Calculated properties

Within PBEsol, CaNb2O6 (space group P42/mnm) (-1.2% biaxial strain in the (001) plane) is found to have a calculated smallest direct gap of 2.161 eV.